Relaxed structures from a DFT study of Se on S's site beside a vacancy of S across the layer in free-standing monolayer 2H-WS2

They can include metastable forms and reference structures, such as a clean host or a free molecule. Learned potentials proposed many of the starting structures, and made any amorphous part.

A slab (S70SeW36, charge -1, net moment 1 μB), relaxed in rev-vdW-DF2:
107
Lattice="19.0394 0 0 -9.5197 16.4886 0 0 0 19" pbc="T T F"
S 9.52 1.826 7.744
S 7.925 4.573 7.735
S 11.114 4.573 7.736
S 6.337 7.322 7.731
S 9.52 7.33 7.722
S 12.702 7.323 7.732
S -4.756 10.078 7.736
S -1.583 10.058 7.748
S 1.583 10.058 7.748
S 4.756 10.078 7.735
S 7.932 10.092 7.725
S 11.108 10.092 7.725
S -3.179 12.831 7.75
S 0 12.821 7.748
S 3.179 12.831 7.749
S -6.356 12.861 7.749
S 6.357 12.862 7.748
S 9.52 12.869 7.747
S 3.09 1.822 7.825
S 6.321 1.826 7.762
S 12.718 1.827 7.762
S 15.95 1.827 7.828
S -1.548 4.459 7.849
S 1.545 4.456 7.849
S 4.736 4.561 7.766
S 14.303 4.562 7.768
S -3.155 7.295 7.757
S 0 7.264 7.787
S 3.154 7.294 7.756
S -4.791 15.596 7.787
S -1.596 15.574 7.755
S 1.597 15.574 7.755
S 4.793 15.598 7.787
S -7.975 15.689 7.821
S 7.98 15.691 7.823
W 6.345 -0.001 9.342
W 12.696 0 9.341
W 7.931 2.746 9.317
W 11.108 2.746 9.318
W 6.344 5.494 9.314
W 9.519 5.497 9.301
W 12.694 5.494 9.316
W -4.755 8.241 9.311
W -1.584 8.23 9.334
W 1.584 8.229 9.333
W 4.755 8.24 9.309
W 7.932 8.251 9.295
W 11.107 8.251 9.295
W -6.348 11.005 9.305
W -3.172 10.989 9.315
W 0 10.985 9.32
W 3.172 10.989 9.314
W 6.348 11.005 9.304
W 9.52 11.009 9.301
W -4.762 13.746 9.334
W -1.587 13.738 9.324
W 1.588 13.738 9.324
W 4.763 13.747 9.333
W -7.94 13.769 9.336
W 7.942 13.77 9.336
W 0 16.486 9.323
W 3.167 0.018 9.403
W 15.875 0.021 9.403
W 0.007 0.119 9.44
W 4.754 2.742 9.357
W 14.285 2.743 9.36
W -0.001 5.45 9.399
W 3.167 5.478 9.356
W 15.872 5.479 9.358
W 1.583 2.675 9.492
W 17.453 2.684 9.498
S 6.363 1.835 10.912
S 9.519 1.834 10.892
S 12.675 1.835 10.913
S 4.775 4.589 10.912
S 7.938 4.586 10.883
S 11.1 4.586 10.884
S 14.262 4.59 10.915
S -3.182 7.332 10.906
S 0 7.327 10.923
S 3.182 7.331 10.904
S 6.352 7.335 10.877
S 9.519 7.336 10.868
S 12.686 7.336 10.878
S -4.766 10.077 10.881
S -1.588 10.073 10.895
S 1.59 10.073 10.895
S 4.767 10.077 10.88
S 7.936 10.082 10.87
S 11.103 10.082 10.871
S -6.354 12.824 10.897
S -3.171 12.815 10.897
S 0.001 12.817 10.896
S 3.173 12.816 10.896
S 6.354 12.825 10.896
S 9.52 12.826 10.892
S -4.742 15.559 10.934
S -1.58 15.567 10.903
S 1.581 15.567 10.903
S 4.744 15.56 10.933
S 3.221 1.839 11
S 15.817 1.839 11.002
S -1.611 4.59 10.983
S 1.61 4.585 10.979
S -7.951 15.565 10.96
S 7.954 15.567 10.958
Se -0.001 1.847 11.278
